{"formula": "Mg2ScZn", "sg": "F-43m", "case": "V_Mg^{0} (next to 4 Mg and 4 Zn), 32-atom simulation cell, with respect to the elemental phases", "xc": "hybrid DFT (HSE06)", "remark": "doubtful: it includes the strain energy of another functional's geometry", "formation energy [eV]": 0.8}
{"formula": "TiRhCu", "sg": "I4mm", "xc": "PET-OMat-S (machine-learned potential)", "formation enthalpy [eV/atom]": -0.5}
{"formula": "SrCaInN", "sg": "Cmcm", "xc": "DFT-LDA", "N(E) within ~0.4 eV of EF [states/eV per atom]": 0.338}
{"formula": "InGa3Te4", "sg": "P63mc", "case": "Zn_Ga (site 1 of 3), 1-in-18 replacement", "xc": "r²SCAN+D3(BJ)", "lattice parameter a [angstrom]": 4.137, "cell parameter along the c axis [angstrom]": 33.94, "average distance from the impurity site to the 4 nearest atoms [angstrom]": 2.628, "atomic volume change ΔΩ/Ω0 [%]": -0.915}
{"formula": "NaMg2InSe4", "sg": "I-42m", "xc": "DFT (r2SCAN)", "calculated largest energy gap near the Fermi level [eV]": 2.582, "calculated energy separation between the highest filled and lowest empty states [eV]": 2.582}
{"formula": "BiAs3S6", "sg": "P21/m", "xc": "r²SCAN+rVV10+SOC", "remark": "doubtful: it includes the strain energy of another functional's geometry", "formation enthalpy [eV/atom]": -0.2}
{"formula": "CrCo5Al4", "sg": "P4/mmm", "xc": "PET-OMat-S (machine-learned potential)", "isotropic shear modulus μ (Hill approximation) [GPa]": 105.2, "isotropic Young's modulus in the Voigt–Reuss–Hill (VRH) scheme [GPa]": 264.6, "elastic stiffness c11 [GPa]": 278.1, "elastic stiffness c12 [GPa]": 136.5, "elastic stiffness c13 [GPa]": 136.5, "elastic stiffness c33 [GPa]": 265.3}
{"formula": "Sc4InC2S", "sg": "P-6m2", "case": "N_i^{0}, 32-atom simulation cell, with respect to the elemental phases", "xc": "DFT (r2SCAN)", "formation energy [eV]": -0.4}